Relaxed structures from a DFT study of Sb on As's site at the Ga core of the 30° Shockley partial in GaAs (F-43m)

They can include metastable forms and reference structures, such as a clean host or a free molecule. Learned potentials proposed many of the starting structures, and made any amorphous part.

The defect in the dipole's cell (As287Ga288Sb, charge -2), relaxed in r2SCAN:
576
Lattice="21.4436 -19.6645 0.9696 20.3312 19.6645 -0.8532 0 0 16.0337" pbc="T T T"
As 12.5 9.39 -0.357
Ga 28.729 10.241 -0.281
As 17.193 6.128 -0.19
As 24.152 6.127 -0.153
Ga 19.512 6.94 -0.154
Ga 26.457 6.948 -0.203
As 19.491 9.395 -0.164
As 26.43 9.397 -0.205
Ga 14.83 10.21 -0.234
Ga 21.808 10.213 -0.155
As 14.857 12.672 -0.204
Ga 24.214 3.676 -0.101
As 21.816 12.667 -0.116
Ga 17.191 13.484 -0.127
Ga 24.129 13.492 -0.141
As 24.163 15.944 -0.063
Ga 15.154 0.389 0.033
As 17.267 15.939 -0.03
Ga 19.593 16.776 -0.005
As 12.893 -0.439 0.063
Ga 26.832 -2.856 0.242
Ga 12.952 -2.893 0.264
As 31.64 -3.581 0.417
Ga 10.732 -6.252 0.473
Ga 31.62 -6.068 0.492
As 10.718 -3.847 0.475
As 8.4 -6.994 0.607
Ga 6.135 -2.871 0.744
Ga 34.003 -2.798 0.867
As 6.217 -0.409 0.935
Ga 3.96 0.42 0.982
As 41.207 -0.425 1.116
Ga 38.928 0.414 1.173
As 4.228 2.877 1.215
As 34.164 -0.357 1.281
Ga 6.596 3.666 1.29
As 6.643 6.134 1.376
Ga 34.489 3.751 1.513
As 34.528 6.19 1.541
Ga 8.988 6.923 1.547
Ga 11.33 10.25 1.612
As 11.416 2.792 1.673
As 32.188 2.999 1.676
As 13.689 6.116 1.716
Ga 29.909 7.004 1.674
As 29.894 9.44 1.698
Ga 13.729 3.653 1.786
As 27.619 6.147 1.795
Ga 16.012 6.938 1.8
As 16.003 9.397 1.783
As 22.964 9.392 1.845
Ga 18.327 10.211 1.839
Ga 25.273 10.212 1.808
As 25.27 12.659 1.845
As 9.517 -0.612 1.948
As 18.431 2.855 1.898
As 25.377 2.861 1.909
Ga 20.738 3.671 1.912
Ga 27.67 3.695 1.855
As 20.68 6.124 1.857
Ga 22.99 6.941 1.852
As 18.345 12.667 1.879
Ga 20.666 13.489 1.899
As 23.213 -0.418 2.043
As 30.039 -0.403 1.951
Ga 11.704 0.357 2.047
Ga 18.573 0.403 2.044
Ga 25.51 0.408 2.006
As 20.721 15.943 1.987
Ga 23.039 16.78 1.967
As 16.287 -0.421 2.073
As 18.73 -16.787 2.215
Ga 21.045 -15.958 2.184
As 21.034 -3.686 2.185
Ga 16.397 -2.872 2.198
Ga 23.34 -2.869 2.19
As 21.109 -13.502 2.255
Ga 16.501 -12.667 2.314
Ga 23.431 -12.685 2.267
As 16.504 -10.219 2.334
As 23.452 -10.227 2.29
Ga 18.812 -9.406 2.29
Ga 25.777 -9.414 2.335
As 18.789 -6.955 2.269
As 25.766 -6.956 2.304
Ga 14.156 -6.151 2.337
Ga 21.099 -6.139 2.253
As 14.108 -3.703 2.273
As 28.045 -3.675 2.28
Ga 30.368 -2.818 2.333
Ga 28.091 -6.132 2.375
Ga 32.167 0.658 2.376
As 30.451 -10.26 2.478
Ga 11.882 -9.44 2.458
As 11.869 -7.007 2.479
As 32.794 -6.935 2.532
Ga 9.558 -2.964 2.463
Ga 7.244 -6.186 2.631
As 7.258 -3.752 2.699
Ga 35.136 -6.149 2.757
As 35.192 -3.69 2.848
Ga 37.55 -2.89 2.945
Ga 7.538 0.384 2.931
As 2.826 -0.42 2.977
Ga 0.55 0.419 3.038
As 37.784 -0.436 3.157
Ga 35.503 0.366 3.253
As 7.79 2.831 3.299
As 35.616 2.854 3.465
Ga 10.166 3.585 3.601
As 10.164 6.075 3.584
Ga 33.379 6.997 3.564
As 12.497 9.405 3.644
Ga 31.081 3.853 3.691
As 31.05 6.266 3.682
Ga 12.492 6.926 3.691
Ga 28.74 10.233 3.725
As 14.932 2.841 3.829
As 28.837 2.869 3.841
As 17.192 6.124 3.819
Ga 26.46 6.962 3.803
As 19.493 9.392 3.844
As 26.433 9.408 3.803
Ga 14.827 10.22 3.774
As 14.849 12.684 3.806
As 21.911 2.856 3.928
Ga 17.246 3.667 3.883
Ga 24.211 3.676 3.905
As 24.157 6.129 3.854
Ga 19.51 6.938 3.855
Ga 21.81 10.213 3.853
As 21.821 12.667 3.89
Ga 17.183 13.489 3.885
Ga 24.136 13.493 3.866
As 24.182 15.946 3.942
Ga 22.047 0.404 4.034
Ga 28.908 0.387 3.973
As 17.24 15.945 3.98
Ga 19.572 16.777 4.003
As 12.806 -0.443 4.11
As 19.755 -0.417 4.051
As 26.624 -0.418 4.05
Ga 15.094 0.391 4.056
As 22.187 -16.783 4.18
Ga 17.579 -15.964 4.236
Ga 24.523 -15.959 4.193
As 17.566 -3.691 4.205
As 24.524 -3.691 4.214
Ga 19.862 -2.868 4.175
Ga 26.841 -2.864 4.247
As 17.642 -13.506 4.301
As 24.589 -13.5 4.272
Ga 19.953 -12.685 4.267
Ga 26.926 -12.693 4.338
As 19.968 -10.228 4.291
Ga 15.348 -9.406 4.348
Ga 22.284 -9.412 4.29
As 15.325 -6.96 4.332
As 22.266 -6.957 4.267
Ga 17.626 -6.14 4.273
Ga 24.584 -6.144 4.292
Ga 12.942 -2.891 4.277
As 13.048 -10.235 4.439
As 26.953 -10.227 4.352
As 29.298 -6.934 4.404
As 31.66 -3.583 4.393
Ga 29.288 -9.41 4.456
Ga 10.7 -6.169 4.485
Ga 31.629 -6.068 4.497
As 10.664 -3.726 4.491
As 8.397 -6.992 4.615
Ga 6.168 -2.894 4.746
Ga 34.04 -2.845 4.859
As 6.316 -0.432 4.899
Ga 32.248 0.653 4.86
Ga 4.035 0.414 4.969
As 41.157 -0.422 5.14
Ga 38.87 0.412 5.211
As 4.244 2.874 5.217
As 34.369 -0.43 5.281
Ga 6.604 3.671 5.291
As 6.647 6.137 5.379
Ga 34.509 3.753 5.486
As 34.536 6.191 5.544
As 32.225 2.977 5.639
Ga 8.991 6.921 5.555
Ga 11.329 10.251 5.62
As 11.394 2.793 5.68
As 13.684 6.107 5.72
Ga 29.903 7.012 5.714
As 29.892 9.446 5.721
Ga 13.721 3.642 5.796
Ga 27.663 3.698 5.822
As 27.614 6.15 5.799
Ga 16.008 6.934 5.806
As 16.002 9.395 5.786
Ga 18.328 10.208 5.844
Ga 25.273 10.21 5.82
As 30.233 -0.346 5.942
As 18.434 2.855 5.907
As 25.371 2.861 5.914
Ga 20.741 3.671 5.922
As 20.681 6.124 5.866
Ga 22.992 6.94 5.858
As 22.964 9.391 5.854
As 18.348 12.663 5.88
As 25.267 12.656 5.858
Ga 20.669 13.488 5.903
Ga 18.587 0.404 6.037
Ga 25.474 0.407 6.037
As 20.729 15.943 5.981
Ga 23.046 16.782 5.965
As 16.304 -0.423 6.057
As 23.188 -0.421 6.062
Ga 11.588 0.359 6.088
As 18.717 -16.788 6.226
Ga 21.037 -15.959 6.195
As 21.03 -3.688 6.192
Ga 16.401 -2.874 6.2
Ga 23.335 -2.872 6.192
As 21.105 -13.502 6.265
Ga 16.505 -12.665 6.318
Ga 23.429 -12.682 6.276
As 16.505 -10.218 6.343
As 23.453 -10.224 6.298
Ga 18.813 -9.405 6.299
Ga 25.78 -9.41 6.344
As 18.787 -6.954 6.28
As 25.775 -6.949 6.311
Ga 14.16 -6.153 6.34
Ga 21.096 -6.14 6.263
As 14.113 -3.706 6.276
As 28.069 -3.656 6.28
Ga 30.398 -2.782 6.298
Ga 28.102 -6.119 6.378
As 30.452 -10.262 6.486
Ga 11.881 -9.439 6.451
As 11.87 -7.007 6.453
As 32.79 -6.934 6.544
Ga 7.241 -6.192 6.644
Ga 9.541 -2.97 6.56
As 7.244 -3.759 6.729
Ga 35.131 -6.149 6.777
As 35.176 -3.689 6.884
Ga 37.53 -2.878 6.963
As 9.575 -0.605 7.027
As 2.852 -0.417 6.953
Ga 0.575 0.418 7.018
Ga 7.399 0.396 6.964
As 37.7 -0.418 7.208
Ga 35.407 0.444 7.338
As 7.765 2.832 7.308
As 35.598 2.902 7.483
Ga 10.156 3.573 7.617
As 10.158 6.065 7.595
Ga 33.375 6.99 7.568
As 12.502 9.387 7.641
Ga 31.084 3.73 7.679
As 31.071 6.181 7.681
Ga 12.49 6.914 7.695
Ga 28.729 10.24 7.737
As 14.939 2.841 7.837
As 28.804 2.903 7.832
As 17.193 6.128 7.827
Ga 26.457 6.947 7.814
As 26.43 9.397 7.813
Ga 14.83 10.21 7.779
As 14.858 12.673 7.811
Ga 28.979 0.465 7.893
As 21.912 2.853 7.939
Ga 17.247 3.672 7.889
Ga 24.214 3.675 7.915
As 24.152 6.127 7.864
Ga 19.512 6.941 7.863
As 19.491 9.395 7.853
Ga 21.808 10.213 7.862
As 21.816 12.667 7.9
Ga 17.192 13.484 7.885
Ga 24.129 13.493 7.876
As 26.688 -0.406 8.022
As 17.27 15.94 7.964
As 24.162 15.944 7.953
Ga 19.595 16.776 8
As 12.893 -0.439 8.081
As 19.735 -0.418 8.068
Ga 15.155 0.39 8.051
Ga 22.028 0.4 8.052
As 22.193 -16.784 8.182
Ga 17.579 -15.958 8.25
Ga 24.528 -15.96 8.196
As 17.561 -3.689 8.216
As 24.52 -3.686 8.212
Ga 19.861 -2.869 8.185
Ga 26.831 -2.857 8.233
As 17.639 -13.501 8.311
As 24.59 -13.502 8.277
Ga 19.952 -12.684 8.277
Ga 26.928 -12.699 8.346
As 19.969 -10.227 8.299
Ga 22.285 -9.411 8.298
As 15.317 -6.962 8.342
As 22.269 -6.956 8.274
Ga 17.62 -6.14 8.282
Ga 24.588 -6.141 8.297
Ga 12.952 -2.893 8.282
As 13.036 -10.232 8.446
As 26.953 -10.231 8.36
Ga 15.341 -9.41 8.357
As 29.293 -6.937 8.411
As 31.64 -3.579 8.373
Ga 29.287 -9.414 8.464
Ga 10.732 -6.253 8.491
Ga 31.62 -6.066 8.507
As 10.718 -3.848 8.493
As 8.4 -6.995 8.624
Ga 6.135 -2.872 8.761
Ga 34.002 -2.803 8.885
As 6.216 -0.409 8.951
Ga 3.96 0.42 8.997
As 41.204 -0.425 9.128
Ga 38.925 0.414 9.185
As 4.228 2.875 9.231
As 34.163 -0.362 9.306
Ga 6.595 3.664 9.306
As 6.641 6.131 9.393
Ga 34.488 3.751 9.524
As 34.528 6.191 9.556
Ga 8.987 6.92 9.563
Ga 11.338 10.228 9.615
As 11.415 2.792 9.69
As 32.189 2.994 9.696
As 13.687 6.118 9.73
Ga 29.909 7.002 9.692
As 29.894 9.438 9.715
Ga 13.728 3.654 9.801
As 27.621 6.141 9.809
Ga 16.011 6.938 9.816
As 16.001 9.398 9.798
Ga 25.273 10.211 9.826
As 30.019 -0.365 9.946
As 18.431 2.855 9.916
As 25.379 2.859 9.924
Ga 20.739 3.671 9.929
Ga 27.674 3.687 9.867
As 20.679 6.124 9.875
Ga 22.99 6.94 9.869
As 22.964 9.392 9.862
Ga 18.326 10.212 9.855
As 18.344 12.669 9.894
As 25.27 12.658 9.862
Ga 20.665 13.49 9.914
As 9.516 -0.613 9.965
Ga 25.514 0.407 10.018
As 20.717 15.944 10
Ga 23.036 16.78 9.982
As 16.287 -0.42 10.091
As 23.216 -0.419 10.058
Ga 11.704 0.357 10.064
Ga 18.574 0.404 10.061
As 18.729 -16.787 10.229
Ga 21.044 -15.959 10.199
As 21.039 -3.686 10.2
Ga 16.399 -2.872 10.216
Ga 23.348 -2.87 10.202
Ga 30.3 -2.773 10.222
As 21.108 -13.503 10.271
Ga 16.5 -12.668 10.33
Ga 23.43 -12.687 10.283
As 23.45 -10.229 10.306
Ga 18.813 -9.406 10.306
As 18.79 -6.954 10.286
As 25.765 -6.958 10.32
Ga 21.1 -6.139 10.27
As 14.109 -3.703 10.291
As 28.014 -3.679 10.274
As 16.504 -10.219 10.35
Ga 25.775 -9.417 10.351
Ga 14.157 -6.152 10.354
Ga 28.092 -6.138 10.385
Ga 32.166 0.65 10.396
As 30.451 -10.266 10.494
Ga 11.882 -9.44 10.475
As 11.869 -7.007 10.496
As 32.806 -6.968 10.531
Ga 9.557 -2.965 10.48
Ga 7.243 -6.186 10.648
As 7.256 -3.753 10.717
Ga 35.141 -6.152 10.776
As 35.23 -3.69 10.853
Ga 37.577 -2.892 10.945
Ga 7.537 0.383 10.948
As 2.825 -0.42 10.992
Ga 0.548 0.417 11.053
As 37.79 -0.436 11.173
Ga 35.516 0.383 11.264
As 7.789 2.83 11.316
As 35.621 2.866 11.476
Ga 10.166 3.584 11.618
As 10.163 6.073 11.601
Ga 33.38 6.996 11.58
Ga 31.083 3.851 11.71
As 31.051 6.264 11.7
Ga 12.492 6.923 11.708
As 12.496 9.399 11.661
Ga 28.739 10.233 11.742
As 14.931 2.844 11.846
As 17.19 6.124 11.836
Ga 26.462 6.956 11.819
As 26.434 9.404 11.819
Ga 14.827 10.216 11.791
As 14.853 12.68 11.823
As 21.913 2.854 11.944
As 28.837 2.87 11.86
Ga 17.245 3.668 11.899
Ga 24.214 3.674 11.922
As 24.158 6.127 11.871
Ga 19.509 6.939 11.872
As 19.491 9.394 11.861
Ga 21.808 10.213 11.87
As 21.819 12.668 11.908
Ga 17.186 13.491 11.902
Ga 24.134 13.493 11.883
Ga 28.905 0.39 11.998
As 17.244 15.947 11.997
As 24.177 15.946 11.959
Ga 19.574 16.776 12.021
As 12.806 -0.443 12.127
As 19.758 -0.417 12.068
As 26.622 -0.416 12.068
Ga 15.094 0.393 12.073
Ga 22.051 0.402 12.051
As 22.184 -16.785 12.196
Ga 24.52 -15.963 12.21
As 17.57 -3.69 12.221
As 24.527 -3.691 12.231
Ga 19.868 -2.869 12.192
Ga 17.584 -15.959 12.251
As 17.643 -13.502 12.317
As 24.584 -13.505 12.289
Ga 19.955 -12.683 12.284
As 19.968 -10.227 12.308
Ga 22.285 -9.412 12.307
As 15.326 -6.96 12.349
As 22.267 -6.957 12.284
Ga 17.627 -6.14 12.289
Ga 24.586 -6.145 12.309
Ga 12.942 -2.891 12.294
Ga 26.842 -2.859 12.262
Ga 26.92 -12.703 12.355
As 26.942 -10.241 12.369
Ga 15.348 -9.406 12.365
As 29.281 -6.964 12.421
Sb 31.669 -3.564 12.388
As 13.049 -10.236 12.456
Ga 29.274 -9.432 12.473
Ga 10.7 -6.169 12.502
Ga 31.631 -6.188 12.515
As 10.664 -3.726 12.508
As 8.396 -6.992 12.632
Ga 6.164 -2.894 12.763
Ga 34.169 -2.803 12.893
As 6.314 -0.432 12.916
Ga 32.25 0.639 12.884
Ga 4.033 0.413 12.986
As 41.16 -0.423 13.157
Ga 38.875 0.414 13.227
As 4.242 2.872 13.234
As 34.401 -0.393 13.304
Ga 6.603 3.669 13.308
As 6.645 6.134 13.396
Ga 34.511 3.751 13.503
As 34.537 6.19 13.561
Ga 8.99 6.918 13.573
Ga 11.334 10.231 13.65
As 11.394 2.794 13.697
As 32.227 2.97 13.656
As 13.682 6.111 13.741
Ga 29.904 7.013 13.731
As 29.893 9.446 13.737
Ga 13.72 3.644 13.814
Ga 27.665 3.694 13.846
As 27.616 6.147 13.817
Ga 16.008 6.934 13.824
As 16 9.394 13.805
Ga 25.273 10.209 13.835
As 18.435 2.855 13.923
As 25.372 2.86 13.933
Ga 20.742 3.671 13.938
As 20.681 6.124 13.882
Ga 22.992 6.94 13.874
As 22.963 9.391 13.87
Ga 18.326 10.209 13.862
As 18.347 12.665 13.899
As 25.267 12.656 13.874
Ga 20.668 13.489 13.921
As 30.221 -0.323 13.985
As 20.724 15.943 14.003
Ga 23.042 16.782 13.985
As 16.304 -0.422 14.073
As 23.191 -0.422 14.082
Ga 11.587 0.359 14.104
Ga 18.587 0.404 14.053
Ga 25.477 0.406 14.059
As 18.717 -16.786 14.243
Ga 21.037 -15.959 14.212
As 21.035 -3.688 14.211
Ga 16.402 -2.874 14.216
Ga 23.342 -2.872 14.213
As 21.105 -13.502 14.282
Ga 16.506 -12.665 14.336
Ga 23.428 -12.683 14.293
As 23.451 -10.224 14.316
Ga 18.813 -9.405 14.316
As 18.789 -6.954 14.297
As 25.775 -6.95 14.329
Ga 21.098 -6.14 14.28
As 14.113 -3.706 14.292
As 28.041 -3.658 14.316
As 16.506 -10.217 14.36
Ga 25.779 -9.411 14.361
Ga 14.16 -6.154 14.357
Ga 28.105 -6.123 14.399
Ga 30.336 -2.743 14.429
As 30.451 -10.268 14.504
Ga 11.882 -9.44 14.468
As 11.871 -7.008 14.47
As 32.798 -6.963 14.577
Ga 9.54 -2.97 14.576
Ga 7.241 -6.192 14.661
As 7.242 -3.759 14.745
Ga 35.135 -6.154 14.792
As 35.211 -3.692 14.924
Ga 37.552 -2.88 14.995
As 9.573 -0.605 15.039
As 2.852 -0.417 14.971
Ga 0.575 0.418 15.036
Ga 7.398 0.396 14.981
As 37.713 -0.417 15.228
As 7.765 2.833 15.326
Ga 35.428 0.462 15.363
As 35.604 2.914 15.505
Ga 10.156 3.573 15.635
As 10.158 6.065 15.614
Ga 33.376 6.989 15.586
Ga 31.084 3.732 15.693
As 31.071 6.183 15.697
Ga 12.489 6.915 15.721
Ga 28.981 0.468 15.941
As 14.939 2.841 15.854
As 28.804 2.907 15.864
Ga 17.247 3.672 15.906
As 26.69 -0.405 16.049
As 21.912 2.853 15.955
As 19.735 -0.418 16.084
Ga 22.028 0.4 16.07
As 22.192 -16.784 16.2
Ga 24.528 -15.96 16.213
As 17.561 -3.689 16.232
As 24.521 -3.685 16.243
Ga 19.861 -2.869 16.202
Ga 17.585 -15.953 16.269
As 17.642 -13.497 16.329
As 24.59 -13.502 16.294
Ga 19.954 -12.681 16.294
As 19.97 -10.226 16.317
Ga 22.286 -9.41 16.316
As 22.27 -6.955 16.292
Ga 17.62 -6.14 16.299
Ga 24.589 -6.14 16.316
Ga 26.928 -12.699 16.362
As 26.952 -10.231 16.378
Ga 15.341 -9.41 16.374
As 15.317 -6.962 16.359
As 29.293 -6.936 16.432
As 13.037 -10.233 16.464
Ga 29.286 -9.413 16.48
